Simulation summary

Ru(PF₃)₃* → Ru(PF₃)₂* + PF₃* on Al-terminated RuAl(100) by rev-vdW-DF2 (remark: this method missed its lab check; the barrier may be too low, as DFT didn't follow the whole path) -> energy barrier for the surface reaction from the adsorbed initial state 1.24 eV
decomposition of adsorbed SiH₂CH₃ to adsorbed CH₃ and adsorbed SiH₂ on Ni/Si-terminated NiSi(111) by RPBE//rev-vdW-DF2 -> energy barrier for the surface reaction from the adsorbed initial state 1.04 eV
elementary step CH₂NH* → CH₂* + NH* over the Si termination of hexagonal MoSi₂(101̄1) by optB88-vdW//rev-vdW-DF2 (remark: the same calculation in rev-vdW-DF2 missed its lab check) -> energy barrier for the surface reaction from the adsorbed initial state 1.34 eV, energy of the activated complex relative to the reactant in the gas phase -0.77 eV
loss of hydrogen to the surface, cyclo[CH₂CH₂CH₂CH₂CH₂CH]* → cyclo[CH₂CH₂CH₂CH₂CHCH]* + H*, on Si-terminated C54-TiSi₂(111) by RPBE//rev-vdW-DF2 -> energy barrier for the surface reaction from the adsorbed initial state 1.57 eV
the reaction CH3CH* → CH3* + CH* on Al/Co-terminated CoAl(110) by r2SCAN+rVV10//rev-vdW-DF2 (remark: the same calculation in rev-vdW-DF2 missed its lab check; the slab's lower magnetic state isn't used) -> energy barrier for the surface reaction from the adsorbed initial state 1.27 eV
Si₃H₈_ads → SiH₃SiH₂SiH₂_ads + H_ads on silicon-terminated tetragonal WSi₂(112) by r2SCAN+rVV10//rev-vdW-DF2 (remark: the same calculation in rev-vdW-DF2 missed its lab check) -> energy barrier for the surface reaction from the adsorbed initial state 0.27 eV, energy of the activated complex relative to the reactant in the gas phase -0.25 eV
elementary step CH₂F₂* + * → CHF₂* + H* on Rh(111) by RPBE//rev-vdW-DF2 (remark: the reactant is unbound in this method, so this means little) -> energy barrier for the surface reaction from the adsorbed initial state 0.91 eV
elementary step CH₃CH₂CH₂C* + * → CH₂CH₂CH₂C* + H* on Ru(0001) by optB88-vdW//rev-vdW-DF2 (remark: the same calculation in rev-vdW-DF2 missed its lab check) -> energy barrier for the surface reaction from the adsorbed initial state 0.77 eV
Al(CH₃)I₂(a) → AlI₂(a) + CH₃(a) on the molybdenum (111) surface by r2SCAN+rVV10//rev-vdW-DF2 (remark: the same calculation in rev-vdW-DF2 missed its lab check) -> energy barrier for the surface reaction from the adsorbed initial state 0.55 eV, energy of the activated complex relative to the reactant in the gas phase -3.97 eV
the reaction ScCpCl* → Sc(Cp)* + Cl* on Sc/Si-terminated ScSi(010) (axes c < a < b) by RPBE//rev-vdW-DF2 (remark: the program warned about an electronic state; the top lies below the separated reactants or products) -> energy barrier for the surface reaction from the adsorbed initial state 0.63 eV
*IrI₂ → *IrI + *I on the Al/Ir-terminated IrAl(110) facet by r2SCAN+rVV10//rev-vdW-DF2 (remark: the same calculation in rev-vdW-DF2 missed its lab check) -> energy barrier for the surface reaction from the adsorbed initial state 0.75 eV
dissociation of adsorbed CHOH into adsorbed COH and an adsorbed H atom on Si-terminated PtSi(011) (axes b < a < c) by r2SCAN+rVV10//rev-vdW-DF2 (remark: the same calculation in rev-vdW-DF2 missed its lab check) -> energy barrier for the surface reaction from the adsorbed initial state 1.58 eV
elementary step CH₃O* + * → CH₃* + O* on Ir(211) by optB88-vdW//rev-vdW-DF2 (remark: the same calculation in rev-vdW-DF2 missed its lab check) -> energy barrier for the surface reaction from the adsorbed initial state 1.47 eV
decomposition of adsorbed COOH to adsorbed CO and adsorbed OH on Co/Si-terminated CoSi₂(110) by RPBE//rev-vdW-DF2 (remark: the saddle is mainly another motion than the bond's breaking) -> energy barrier for the surface reaction from the adsorbed initial state 0.73 eV
reaction cyclo[CH2CH2CH2CHCHCH]* → chd* + H* on Al-terminated Al3Ti(110), chd: 1,3-cyclohexadiene by RPBE//rev-vdW-DF2 -> energy barrier for the surface reaction from the adsorbed initial state 1.44 eV
reaction Ta(N(CH3)2)3(NH)* → Ta(N(CH3)2)3* + NH* on N-terminated ε-TaN(10-11) by r2SCAN+rVV10//rev-vdW-DF2 (remark: the same calculation in rev-vdW-DF2 missed its lab check; the saddle has no imaginary mode on a rigid slab) -> energy barrier for the surface reaction from the adsorbed initial state 1.09 eV